DFT results

Q: What does vdW-DF2 give for tetragonal Al$_{3}$Ni$_{4}$MgCa$_{2}$ in P$\bar{4}$m2, tetragonal (uniaxial [001] strain of +1.6%) (remark: doubtful)?
A: The average DOS within approximately ±0.2 eV of the Fermi level is 0.603 states/eV per atom.

Q: What does r2SCAN+D3(BJ) give for orthorhombic C$_{3}$Te$_{2}$ in Cmce, orthorhombic (at p = 8 GPa)?
A: The V/N is 16 A^3/atom.

Q: What does r2SCAN+rVV10 give for trigonal MnAgKCl$_{6}$ in P312, trigonal?
A: The largest local spin magnetic moment μ$_{spin}$ is 3.058 μB.

Q: What does MEAM (force field) give for V2Pd3 in I4/mmm (+3% uniaxial strain along [110], other dimensions held)?
A: The ΔE vs. the undeformed cell is 9.595 meV/atom and the uniaxial stress (+ tensile, − compressive) is 6.880 GPa.

Q: What does DFT-LDA give for orthorhombic AgCoFeV in Pmmm, orthorhombic (remark: doubtful: it includes the strain energy of another functional's geometry)?
A: The ΔE$_{f}$ is 0.2 eV per atom.

Q: What does r²SCAN give for rhombohedral Ga$_{5}$In$_{2}$P$_{5}$Sb$_{2}$ in R3m, rhombohedral (lattice parameters set to In$_{2}$Ga$_{5}$As$_{5}$Sb$_{2}$ values)?
A: The calculated electronic band gap is 0.0 eV.

Task: estimate the PET-MAD-S 1.6 (machine-learned potential) result for trigonal ZnSiSe in P3m1, trigonal (remark: without LO-TO splitting).
Answer: highest-frequency Γ mode without LO–TO splitting 312 cm^-1

Task: estimate the PET-OMAD-S (machine-learned potential) result for NbWB2 in P-1.
Answer: energy difference ΔE with respect to the Amm2 ordered configuration 4.380 meV/atom